First-principles data

SnGe2Si (space group I-42d), temperature: 300, doping: 20 | scattering in proportion to the density of states in r2SCAN with spin-orbit coupling | Seebeck coefficient with 10²⁰ electrons per cm³ at 300 K, with scattering in proportion to the density of states: -65 μV/K | Seebeck coefficient with 10²⁰ holes per cm³ at 300 K, with scattering in proportion to the density of states: 36 μV/K
NaNbTe2 (space group P-6m2, No. 187), temperature: 300, doping: 20 | scattering in proportion to the density of states in r2SCAN with spin-orbit coupling | Seebeck coefficient with 10²⁰ electrons per cm³ at 300 K, with scattering in proportion to the density of states: -127 μV/K | Seebeck coefficient with 10²⁰ holes per cm³ at 300 K, with scattering in proportion to the density of states: 47 μV/K